formula, symmetry, theory, Curie temperature [K], magnetic transition temperature (MFA) [K], Curie–Weiss temperature [K], magnon energy bandwidth [meV]
cubic TaWO6, "Fm-3m, no. 225", r2SCAN, 154, 219, 219, 1160